DFT results

* In$_3$BN$_3$P [P3m1, no. 156]: r2SCAN ΔE$_f$ -0.14 eV per atom
* NbWCN [Pmn2$_1$, no. 31]: PET-OMAD-S (machine-learned potential) ΔE$_f$ -0.68 eV per atom